Calculated properties

Formula & Symmetry & System & Functional & Copper interstitial migration energy along the most favorable pathway [eV] \\
\hline
NiAl$_6$TiO$_{12}$ & #148 & ion: Cu, by: interstitial, directions: 1 & r2SCAN (on a learned potential's structures, which DFT didn't relax again where its forces were small, with any size correction from that potential's own relaxations) & 2.27 \\